First-principles data

dicobalt hexacarbonyl tert-butylacetylene adsorbed on bare Cu(111), adsorbed as the whole molecule, 0.67 per square nanometre
functional: r2SCAN+rVV10
remark: partly dissociated, with a bond stretched by over 18%
shortest bond from adsorbate Co to surface Cu: 2.50 Å
shortest bond from adsorbate C to surface Cu: 1.99 Å
largest change in Co-C bond length on adsorption: 2.521 Å
largest change in Co-Co bond length on adsorption: 0.448 Å
largest change in C-C bond length on adsorption: 0.049 Å